| formula | symmetry | system | theory | remark | result | observed |
|---|---|---|---|---|---|---|
| Al2SiS2 | R-3m | - | r²SCAN+D4 | - | shear modulus 21 GPa; Young's modulus 53 GPa | - |
| SrNdAlGeO$_{6}$ | R3 | - | HSE | 4f levels left out | calculated least direct gap 5.58 eV; calculated band gap with spin-orbit coupling 5.54 eV | - |
| intermetallic W$_{5}$Ni$_{6}$Pd$_{7}$ | Pmmm | - | r²SCAN | - | formation energy -0.03 eV/atom | - |
| intermetallic Pd$_{13}$Tl$_{3}$ | Pmm2 | - | r²SCAN | - | density 12.82 g/cm³; energy above competing phases 33 meV/atom; cohesive energy 3.88 eV/atom; states at Fermi level 0.83 per eV per atom | - |
| Zr4C2PCl2 | P63/mmc | (0001) surface | GGA-PBEsol | - | work function 4.33 eV | - |
| yttrium iron silicide YFe$_{2}$Si$_{2}$ | I4/mmm | (116)-oriented surface | r²SCAN | - | work function 3.99 eV | - |
| Na$_{2}$GeO$_{3}$ | Cmc2$_{1}$ | - | HSE | - | calculated least direct gap 5.14 eV | - |
| Zn8Al7SbAs8S8 | R3m | - | r²SCAN | - | volume 21.8 Å³/atom | - |
| BAs | P4$_{2}$/mnm | - | HSE | - | calculated least direct gap 1.83 eV; calculated band gap with spin-orbit coupling 1.26 eV | BAs (F-43m): smallest direct gap 4.12 eV (298 K, ellipsometry); BAs (zincblende, F-43m): band gap 1.82 eV |
| TiPd7I | P-1 | - | r²SCAN+rVV10 | - | shear modulus 40 GPa; Young's modulus 104 GPa | - |
| platinum zirconium nitride Pt$_{2}$Zr$_{5}$N$_{4}$ | P-3m1 | - | r²SCAN | - | shear modulus 95 GPa; Young's modulus 248 GPa | - |
| yttrium bismuth sulfide Y$_{4}$BiS$_{2}$ | Cmcm | - | HSE06 with spin-orbit coupling | - | narrowing of HSE06's band gap by spin-orbit coupling 0.00 eV | - |
| titanium germanide Ti$_{5}$Ge$_{4}$ | P4$_{1}$2$_{1}$2 | - | r²SCAN | - | magnetic moment 0.00 μB/atom | - |
| V-phase Sc$_{2}$AlSi$_{2}$ | - | - | r²SCAN | - | volume 17.3 Å³/atom | - |
| intermetallic CaRh$_{2}$Ga$_{2}$ | Fddd | - | r²SCAN | - | volume 19.2 Å³/atom | - |
| calcium silicide Ca$_{2}$Si | P6$_{3}$/mmc | - | HSE06+D3 | - | calculated band gap 0.66 eV | Ca2Si (Pnma): band gap 0.9 eV (298 K) |